First-principles data

PBEsol predicts that a Mo substitutional on Ta (site 2 of 4) in Ta₂Nb₂AsP₃ (Cm, no. 8) (Mo doping level: 12.5%) has an electronic DOS in a window of about ±0.4 eV centered on the Fermi energy of 0.243 states/eV per atom.

PBE gives W₄CrMoN₆ (P1, no. 1) a mean interatomic distance between chromium and its 6 nearest neighbouring atoms of 2.206 Å.

PBEsol gives a neutral Ge-on-Sn antisite in Sn3Ge3N8 (R-3m) (28-atom cell, from the pure elements) a defect formation enthalpy ΔHf of -0.42 eV.

LDA predicts that an As substitutional on Se in NbMoS₃Se (P3m1, no. 156) (1-in-4 replacement) has an electronic DOS in a window of about ±0.4 eV centered on the Fermi energy of 0.406 states/eV per atom.